First-principles data

Within DFT (r2SCAN), Sr2CdZnO2S2 (P3m1) is found to have an in-plane (ab) hole effective mass of 0.93 m_e and a hole eff. mass (c direction) of 12 m_e. Within r2SCAN+rVV10, Ba2SrCaSb2O (#71) is found to have an a-axis hole mass m_h,a of 0.11 m_e, a b-axis hole effective mass of 0.49 m_e and a hole eff. mass (c direction) of 3.1 m_e.